Calculated properties

An O atom (bonded to 2 In and 1 Zn at 1.93 to 2.18 Å) in amorphous InGaZnO4 with a low mass density of 4.75 g cm⁻³ (quenched, defect-free, sample ID 3) was studied in DFT-r2SCAN (remark: such values missed their lab check; a learned potential made the glass; the sign means little, as η is near 1), where its ¹⁷O quadrupolar coupling constant C_Q equals -4.19 MHz and its EFG asymmetry parameter η equals 0.99.